Simulation summary

Crystal, Space group, System, Functional, Remark, Result
SrMg2PtPb, I4mm, -, HSE06, -, volume 25.5 Å³/atom
Zr2HfS2Se4, P3m1, on the lattice of Zr2PtS2Se4, rVV10, without LO-TO splitting, maximum zone-center phonon frequency (no LO-TO splitting) 309 1/cm